Calculations on the (001) surface of Y5Ag2Bi in I4/mcm with r2SCAN+rVV10 yield a WF of 3.65 eV. Calculations on BiGa7(BF4)8 in No. 121 with r2SCAN (remark: the magnetic order is undecided) yield a largest atom-resolved magnetic moment of 0.60 μB and a magnetisation μ0M of 0.03 T.